Simulation summary

| Crystal | Space group | System | Functional | Perpendicular strain ε_⊥ along the (001) normal [%] |
|---|---|---|---|---|
| IrBa2O4 | I4/mmm | -2% biaxial strain in the (001) plane | r2SCAN | 1.258 |
| Al12Pt3Co | P4/mmm | -0.75% biaxial strain in the (001) plane | r2SCAN | 0.516 |
| TiCo2Sn | P4/mmm | -1% biaxial strain in the (001) plane | r2SCAN | 0.755 |
| Rb2GeBr2I2 | I4/mmm | +2% biaxial strain in the (001) plane | HSE06 | -1.024 |
| W4VGe3 | I4/mcm | +0.75% biaxial strain in the (001) plane | r2SCAN | -0.587 |
| Sc3IrZn2 | I4/mmm | -1% biaxial strain in the (001) plane | r2SCAN | 1.060 |
| RuMn4Nb5 | P4/mmm | +2% biaxial strain in the (001) plane | r2SCAN | -1.217 |
| InSc5N6 | P4/mmm | -2% biaxial strain in the (001) plane | r2SCAN | 1.331 |
| SmAsSe | P4/nmm | -1.2% biaxial strain in the (001) plane | PBEsol | 1.127 |
| NiCuIr4W2 | P4/nmm | -1.5% biaxial strain in the (001) plane | r2SCAN | 1.745 |
| Li2Au2La | I4/mmm | -0.8% biaxial strain in the (001) plane | r2SCAN | 0.822 |
| Np | P4/nmm | +2.4% biaxial strain in the (001) plane | r2SCAN | -2.267 |
| Ta2Ir5RuGe4 | I4/mmm | +2.4% biaxial strain in the (001) plane | r2SCAN | -2.330 |
| BaSrTi2Sn4O12 | I4mm | +1% biaxial strain in the (001) plane | PBEsol | -1.525 |
| Cu3Ti2 | P4/nmm | +3.6% biaxial strain in the (001) plane | r2SCAN | -2.931 |
| CuNiLaSi2 | P4/nmm | +1% biaxial strain in the (001) plane | r2SCAN | -0.910 |
| Ti4CoCu3 | I4mm | +1.6% biaxial strain in the (001) plane | r2SCAN | -2.026 |
| Al5Ni3IrRu | P4mm | +2% biaxial strain in the (001) plane | r2SCAN | -2.361 |
| Cu8Ge | I4/mmm | +0.5% biaxial strain in the (001) plane | r2SCAN | -0.683 |
| Sr2Zn3Ga4Si | P-4m2 | +1.6% biaxial strain in the (001) plane | r2SCAN | -1.050 |
| Sn5Ge3O8 | P4mm | +2.4% biaxial strain in the (001) plane | rev-vdW-DF2 | -1.667 |
| Ni2CaAs2 | P4/nmm | -4.5% biaxial strain in the (001) plane | r2SCAN | 4.832 |
| chalcopyrite SnZnP2 | I-42d | -1% biaxial strain in the (001) plane | HSE06 | 0.949 |
| Al4Co5 | I4/mmm | -1.5% biaxial strain in the (001) plane | PBEsol | 1.569 |